transition-state theory on r2SCAN+rVV10 run on amorphous HfO2 with 6.7 OH per nm², tetrakis(dimethylamido)hafnium adsorbed on a full inhibitor layer of 1-octanethiol (bound by OctSH + OH* → C8H17S* + H2O; 4.2 per nm²), 1.19 nm² cell, gas at 10 Pa (remark: not checked against measurements; one patch of a glass that a learned potential made; with estimated vibrations) finished: log10 of the equilibrium fractional coverage by the intact molecule at 250 °C, ignoring reactions = -9.7